crystal  symmetry  system  functional  remark  result
Bi<sub>2</sub>ZrWO<sub>8</sub>  C2  -1.2% biaxial strain parallel to (010)  PBEsol  doubtful  electron band mass 0.85 m0
AgGaTi<sub>2</sub>O<sub>6</sub>  P4/mmm  -  PBEsol  -  cell volume per atom 11.1 Å³ per atom
Ga<sub>4</sub>N<sub>3</sub>P  P-43m  -  optB88-vdW  -  computed electronic band gap 0.00 eV
ordered WSi<sub>0.5</sub>Ge<sub>0.5</sub>  Pmmm  -  PET-OMat-S (machine-learned potential)  -  frequency of the lowest Γ-point optical mode (negative values denote imaginary frequencies) -130.4 cm⁻¹